compound & space group & system & method & result \\
\hline
beta-As2Te3 & R-3m & +1.6% biaxial strain in the (0001) plane, other dimensions held & rVV10 & energy relative to the unstrained structure 4.884 meV per atom; average of the two in-plane principal stresses (tension taken as positive) 1.599 GPa \\
GaBiO$_4$ & Cmmm & +4.5% shear deformation between [100] and [001] & MACE-MPA-0 (machine-learned potential) & energy relative to the unstrained structure 3.607 meV per atom; stress in shear 2.065 GPa \\
cubic BaSi$_2$ & - & +1% isotropic strain within the (111) plane & SG4 & energy relative to the unstrained structure 1.979 meV per atom; average of the two in-plane principal stresses (tension taken as positive) 1.325 GPa \\
akimotoite (MgSiO$_3$) & R$\bar{3}$ & +6.75% shear deformation between [11$\bar{2}$0] and [0001] & r2SCAN+D3(BJ) & energy relative to the unstrained structure 14.27 meV per atom; stress in shear 7.771 GPa \\
Cd$_4$MgZnSe$_5$Te & Cm & -3% biaxial strain parallel to (001), zero out-of-plane strain & DFT (PBEsol) & energy relative to the unstrained structure 18.42 meV per atom; average of the two in-plane principal stresses (tension taken as positive) -3.765 GPa \\
CdZnSSe & Pmm2 & +1.2% isotropic strain within the (001) plane & optPBE-vdW & energy relative to the unstrained structure 1.032 meV per atom; average of the two in-plane principal stresses (tension taken as positive) 0.633 GPa \\
BSi$_2$As & I$\bar{4}$2d & +0.5% isotropic strain within the (100) plane & MACE-MPA-0 (machine-learned potential) & energy relative to the unstrained structure 0.300 meV per atom; average of the two in-plane principal stresses (tension taken as positive) 0.597 GPa \\
zinc-blende InSb & F-43m & +2.4% uniaxial strain along [001] & BEEF-vdW & energy relative to the unstrained structure 2.181 meV per atom; uniaxial stress (+ tensile, − compressive) 0.811 GPa \\
Cd$_5$S$_2$Se$_3$ & R3m & +0.5% isotropic strain within the (0001) plane & DFT (r2SCAN) & energy relative to the unstrained structure 0.390 meV per atom; average of the two in-plane principal stresses (tension taken as positive) 0.451 GPa \\
rocksalt CrC & - & +1.6% biaxial strain parallel to (110), zero out-of-plane strain & PET-OMat-S (machine-learned potential) & energy relative to the unstrained structure 9.004 meV per atom; average of the two in-plane principal stresses (tension taken as positive) 9.872 GPa \\
CdHg$_4$Se$_3$Te$_2$ & Imm2 & +0.8% isotropic strain within the (001) plane & SOGGA & energy relative to the unstrained structure 0.422 meV per atom; average of the two in-plane principal stresses (tension taken as positive) 0.285 GPa \\
Ba$_4$SSe$_3$ & Cmmm & +2.4% isotropic strain within the (100) plane & r2SCAN+SOC & energy relative to the unstrained structure 9.415 meV per atom; average of the two in-plane principal stresses (tension taken as positive) 1.705 GPa \\